Simulation summary

compound  space group  method  atomic volume [Å^3/atom]
yttrium cobalt chromium oxide Y2CoCrO6  P21/c  r²SCAN  10.6